We ran r2SCAN+rVV10 on FeHfNS2 in P3m1, trigonal and found that its total magnetic moment per atom is 0.00 μB/atom.
We ran r2SCAN+rVV10 on Pd2HfTaSe6 in Cm, monoclinic and found that its total magnetic moment per atom is 0.00 μB/atom.
We ran r²SCAN on SrAuSnF7 in Cmme, orthorhombic and found that its total magnetic moment per atom is 0.00 μB/atom.
We ran r²SCAN on CoCu7 in Fm-3m and found that its total magnetic moment per atom is 0.00 μB/atom.
We ran HSE on CuAl2O4 in I41/amd, tetragonal and found that its total magnetic moment per atom is 0.00 μB/atom.
When CaY2Ag2O5 in Immm is calculated with r²SCAN, the total magnetic moment per atom is 0.00 μB/atom.
When Ba2MnF7 in Cc is calculated with r2SCAN+U, the total magnetic moment per atom is 0.00 μB/atom.
We ran r2SCAN+rVV10 on AgTaSb2Te6 in P63/mcm, hexagonal and found that its total magnetic moment per atom is 0.00 μB/atom.
We ran r²SCAN on ZrMoO5 in C2/c, monoclinic and found that its total magnetic moment per atom is 0.00 μB/atom.
When RbTiCdAs2 in Ibca is calculated with r²SCAN, the total magnetic moment per atom is 0.00 μB/atom.
When Y2ScNi2Bi5 in P-4m2, tetragonal is calculated with r2SCAN+rVV10, the total magnetic moment per atom is 0.00 μB/atom.
When Y2GaP3 in Pmn21, orthorhombic is calculated with r2SCAN+rVV10, the total magnetic moment per atom is 0.00 μB/atom.
When K4LiSn2N3 in P1 is calculated with r²SCAN (remark: the magnetic order is undecided), the total magnetic moment per atom is 0.10 μB/atom.
When RbBaNiIrO6 in R-3m, rhombohedral is calculated with r²SCAN (remark: the magnetic order is undecided), the total magnetic moment per atom is 0.40 μB/atom.
We ran r²SCAN on TaW2N5 in I4mm, tetragonal and found that its total magnetic moment per atom is 0.00 μB/atom.
We ran r²SCAN on HfTaC2 in R-3m, rhombohedral and found that its total magnetic moment per atom is 0.00 μB/atom.
When MgCr2C in P63/mmc, hexagonal is calculated with GGA-PBEsol (remark: the magnetic order is undecided), the total magnetic moment per atom is 0.15 μB/atom.
When Hf2Ti3Co2Pd13 in P4/mmm, tetragonal is calculated with r²SCAN (remark: the magnetic order is undecided), the total magnetic moment per atom is 0.07 μB/atom.
We ran r2SCAN+rVV10 on AuScO in P4/nmm, tetragonal and found that its total magnetic moment per atom is 0.00 μB/atom.
When Ti3BO in Cmcm is calculated with r²SCAN, the total magnetic moment per atom is 0.00 μB/atom.
We ran r²SCAN on PtAu2MoO6 in Pbca, orthorhombic and found that its total magnetic moment per atom is 0.00 μB/atom.
We ran r2SCAN+U on Mg6Ni3Fe2O12 in C2 and found that its total magnetic moment per atom is 0.35 μB/atom.
We ran r²SCAN on HfTaFe6 in P-6m2, hexagonal and found that its total magnetic moment per atom is 1.56 μB/atom.
We ran r2SCAN+U on KFeO2 in C2/c and found that its total magnetic moment per atom is 0.00 μB/atom.
When BaFe2Al9 in P6/mmm is calculated with r²SCAN, the total magnetic moment per atom is 0.00 μB/atom.
We ran r2SCAN+U on BeMnCrO4 in P21/c, monoclinic and found that its total magnetic moment per atom is 0.57 μB/atom.
We ran r2SCAN+rVV10 on CuAuSeO4 in Imma and found that its total magnetic moment per atom is 0.00 μB/atom.
We ran r2SCAN+U on Mn3Fe9O16 in P-4m2 and found that its total magnetic moment per atom is 0.75 μB/atom.
When RuWO4 in P-421m is calculated with r2SCAN+rVV10, the total magnetic moment per atom is 0.00 μB/atom.
We ran r²SCAN on Co6B in Cmcm, orthorhombic and found that its total magnetic moment per atom is 1.47 μB/atom.
We ran r²SCAN on CdZnGeO3 in P21/c and found that its total magnetic moment per atom is 0.00 μB/atom.
We ran r²SCAN on Co9Si in R-3m, rhombohedral and found that its total magnetic moment per atom is 1.63 μB/atom.